crystal, system, functional, remark, lower limit of log10 of the uptake rate on oxidized W over that on SiO₂ at 250 °C, upper limit of log10 of the uptake rate on oxidised W over that on SiO₂ at 250 °C
"native tungsten oxide, modeled as amorphous WO₃ with 4.1 OH groups per nm², relative to amorphous SiO₂ with 4.1 OH groups per nm²", "initial uptake of MoCl5 after the inhibitor (dimethylamino)trimethylsilane (100 Pa; a full layer wherever it stays), under 10 Pa of precursor", transition-state theory on HSE06-D3(BJ)//r2SCAN+rVV10 (no better than guessing on published processes), "r2SCAN+rVV10 missed its lab check on sticking probabilities; first steps on ideal surfaces, not a film's selectivity; one patch of a glass that a learned potential made; the limits are for a further step that takes 1 s or no time; the slab has a lower form; this approach missed its lab check on selectivity; uptake on oxidised W may be too high", 2.3, 4.6